Simulation summary

wurtzite Al0.67Sc0.33N with C on 2.08% of the anion sites and O on 2.08% of the anion sites, stress-free, one quasi-random Al32Sc16CN46O cell; r2SCAN+rVV10; effective coordination of O atoms 3.5; average bond length l_av of O 1.936 Å; effective coordination of C atoms 3.9; average bond length l_av of C 2.015 Å
tetragonal (P42/nmc) HfO2 with Al on 3.12% of the cation sites and V on 3.12% of the cation sites, stress-free, one quasi-random Hf30AlVO64 cell; r2SCAN+rVV10 (remark: the tetragonal cell is distorted, and is tetragonal only on average); effective coordination of O atoms 3.1; average bond length l_av of O 2.092 Å
Ge-doped tetragonal Hf0.5Zr0.5O2 (P42/nmc) with 6.25% of the cation sites substituted, epitaxial constraint: polar phase (111), biaxial strain -2%, orientation of lowest energy for this phase, 1 SQS, Hf15Zr15Ge2O64; r2SCAN+rVV10 (remark: the tetragonal cell is distorted, and is tetragonal only on average); effective coordination of O atoms 3.1; average bond length l_av of O 2.095 Å
monoclinic (P21/c) Hf0.5Zr0.5O2 with Ge on 3.12% of the cation sites and uncompensated vacancies on 3.12% of the O sites, stress-free, one quasi-random Zr16Hf15GeO62 cell; r2SCAN+rVV10; effective coordination of O atoms 3.4; average bond length l_av of O 2.129 Å
t-Hf0.5Zr0.5O2:Zn (P42/nmc) with 3.12% Zn on the cation sublattice and 1.56% charge-compensating V_O on the O sublattice, epitaxial constraint: polar phase (001), biaxial strain -2%, orientation of lowest energy for this phase, 1 SQS, Zr16Hf15ZnO63; r2SCAN+rVV10; effective coordination of O atoms 3.3; average bond length l_av of O 2.131 Å
antipolar o-ZrO2 (Pbca) with 12.5% of cation sites occupied by Lu and 12.5% by Nb, fully relaxed, single Zr24Lu4Nb4O64 SQS; r2SCAN+rVV10; effective coordination of O atoms 3.4; average bond length l_av of O 2.136 Å
antipolar o-HfO2 (Pbca) containing 6.25% Gd and 3.12% Ce on a cation basis plus compensating V_O on 1.56% of the O sublattice, fully relaxed, single Hf29Gd2CeO63 SQS; r2SCAN+rVV10; effective coordination of O atoms 3.4; average bond length l_av of O 2.139 Å
Lu-doped m-Hf0.5Zr0.5O2 (P21/c), 18.8 cat% Lu, with 4.69% compensating O vacancies, fully relaxed, single Hf13Zr13Lu6O61 SQS; r2SCAN+rVV10 (remark: the monoclinic phase is strongly distorted); effective coordination of O atoms 3.4; average bond length l_av of O 2.140 Å